First-principles data

According to LDA, Mn6GaGe (space group P-6m2) has a net magnetic moment of 1.79 μB per atom.

According to HSE06, Sr4CrFeO6 (space group C2/m) (+1.6% uniaxial strain along [001], other dimensions held) has a calculated band gap of 1.86 eV.

At the PBEsol level, CuBSi4N4 (space group P-43m) (remark: doubtful: the gap is so narrow that the bands may be inverted) shows a mean electron effective mass of 0.38 electron masses.

According to r2SCAN, ZnRhH6 (space group R-3) (remark: doubtful: it includes the strain energy of another functional's geometry) has a formation energy of 0.29 eV per atom.